* 4H-SiC [P63mc], Al on Si's site next to interstitial F, on the hexagonal site of Si, net spin 1 μB at charge -1 and 0 μB at charge -2: HISS (remark: one charge is never the lowest (negative U); the pair isn't bound at some charges; such values missed their lab check) free-to-bound emission linewidth at 0 K (electron capture in charge state -1) 0.61 eV, PL FWHM (0 K, hole capture, initial charge -2) 0.40 eV